With DFT-r2SCAN, we obtain for the point defect Sn_Al (site 9 of 9) in Al9InSb10 in P1, no. 1 (1 out of 18) an energy of substitution of 1.36 eV.
With r²SCAN+D4, we obtain for Cd substituting for Zn (site 3 of 5) in Ba2AgZn7 in P-4m2 (1 in 28) a density of states within about 0.4 eV of the Fermi energy of 0.573 states/eV per atom.
With DFT-r2SCAN, we obtain for GaCoMo in I4mm, no. 107 a density of states within about 0.4 eV of the Fermi energy of 0.580 states/eV per atom, a spin polarization near E_F of -3.76 % and a highest spin magnetic moment among all atomic sites of 0.943 Bohr magnetons.
With DFT-r2SCAN, we obtain for the point defect Ge_B in Li2B2S5 in Cmcm, no. 63 (1 out of 8) a calculated HOMO-LUMO energy gap ΔE_HL of 0.798 eV.
Calculations on Bi4Ni (100) in P4/nbm, no. 125 (13.0 Å thick film) with DFT-PBEsol yield a surface energy γ of 0.49 J/m².
Calculations on PtCa2Si in R3m, no. 160 with DFT-HSE06 yield a density of states within about 0.4 eV of the Fermi energy of 0.521 states/eV per atom.
Calculations on an isolated sheet of SbSeCl in P63mc, no. 186 (number of layers: 3) with HSE06+D3 yield a cleavage energy E_cl of 0.24 J/m².
Calculations on a neutral Na-on-Sc antisite in Cs2NaScH6 in Fm-3m (40-atom cell) with SCAN+rVV10 yield a net spin magnetization integrated over the cell of 2 Bohr magnetons and a highest spin magnetic moment among all atomic sites of 0.129 Bohr magnetons.
Calculations on GaRbPH (11-20) in P3m1, no. 156 (3.9 Å thick film) with DFT (LDA) (remark: doubtful: it includes the strain energy of another functional's geometry) yield a surface energy γ of 0.52 J/m².
Calculations on the neutral point defect V_Te (6-fold site) in BiSb2Te4 in R-3m, no. 166 (28-atom cell, μ_i = μ_i(pure element)) with PET-OMAD-S (machine-learned potential) (remark: doubtful: it includes the strain energy of another functional's geometry) yield a ΔE_f of 0.63 eV.
Calculations on Gd4Nb4PO15 in P1 with DFT-PBEsol yield a cell parameter a of 6.686 Å, a cell length b of 6.981 Å and a lattice parameter c of 7.176 Å.
With DFT-PBEsol, we obtain for the neutral point defect V_Cd in Zn3CdO4 in P21, no. 4 (32-atom supercell) (remark: doubtful: the moment doesn't fit the electron count, so bands are partly filled on this k-mesh) a net spin magnetization integrated over the cell of 1.823 Bohr magnetons and a highest spin magnetic moment among all atomic sites of 0.264 Bohr magnetons.
Calculations on Zn3Ta in P63/mmc, no. 194 with DFT-HSE06 yield a density of states within about 0.4 eV of the Fermi energy of 0.265 states/eV per atom.
With DFT-PBEsol, we obtain for TiRu2IrCo4 in C2/m a cell parameter a of 8.836 Å, a cell length b of 5.139 Å and a lattice parameter c of 5.110 Å.
With r²SCANh, we obtain for the neutral point defect Hg_i in Zn3Hg2CdTe6 in Cm, no. 8 (36-atom supercell) a calculated largest E_g near the Fermi energy of 0.942 eV and a calculated HOMO-LUMO energy gap ΔE_HL of 0.942 eV.
Calculations on the neutral point defect V_Ta (next to 3 Al, 12 Cr and 1 Ta) in AlCr8Ta2Hf in P3m1, no. 156 (36-atom cell, μ_i = μ_i(pure element)) with DFT-r2SCAN yield a ΔE_f of 5.51 eV.
With DFT-r2SCAN, we obtain for SnSi3 in P1 a ΔH_f of 0.28 eV atom⁻¹.
Calculations on the neutral point defect W_Mo in Mo2WSn2S10 in P1, no. 1 (30-atom cell, μ_i = μ_i(pure element)) with r²SCAN+rVV10 yield a ΔE_f of 0.22 eV.
With DFT-HSE06, we obtain for a neutral V vacancy in UV2 in Fd-3m (24-atom cell) a density of states within about 0.4 eV of the Fermi energy of 1.103 states/eV per atom.
With DFT-PBEsol, we obtain for the point defect W_Ta in L12 Co3Ta (doped with 12.5% tungsten) a density of states within about 0.4 eV of the Fermi energy of 1.027 states/eV per atom.
With WC, we obtain for the neutral point defect Al_Y in Al3Ga3Y2 in Pmmm, no. 47 (32-atom cell, μ_i = μ_i(pure element)) (remark: doubtful: it includes the strain energy of another functional's geometry) a ΔE_f of 2.93 eV.
With DFT-PBEsol, we obtain for BiNiF5 in C2/c, no. 15 (remark: not the ground state) a highest spin magnetic moment among all atomic sites of 1.668 Bohr magnetons.
Calculations on the point defect Al_Si (7-fold site) in AuPd2Si4 in R-3m, no. 166 (1 out of 28) with DFT-r2SCAN yield an energy of substitution of -0.82 eV.
Calculations on Zr5Se4 (110) in I4/m, no. 87 (14.6 Å thick film) with r²SCAN+SOC (remark: doubtful: it includes the strain energy of another functional's geometry) yield a surface energy γ of 0.56 J/m².